Computed values

## SmMnCoSiC (C2/m)
PBEsol results
formation energy from the elements: -0.55 eV per atom

## Li3NiH6 (Fm-3m)
r2SCAN results
formation energy from the elements: -0.25 eV per atom

## NaAlSi2O6 (P-4)
r2SCAN results
formation energy from the elements: -2.94 eV per atom
expt.: NaAlSi2O6 (jadeite, C2/c): formation enthalpy = -3025.1 kJ/mol (298 K, assessed for consistency with phase equilibria)

## HfSn₂O₆ (P4₂/mnm)
r2SCAN results
formation energy from the elements: -2.48 eV per atom